Formula, Symmetry, Theory, Result
Sc6AsSe3S2, C2/m, DFT-r2SCAN, G 54.1 GPa; Young's modulus (Y) 136 GPa; Poisson's ratio 0.25; calculated density 4.58 g/cm3; bulk modulus (K) 92.3 GPa; universal elastic anisotropy (AU) 0.94
alpha-NaCuPO4, -, DFT-r2SCAN, electron effective mass along the c axis 18 m0; me* along a 24 m0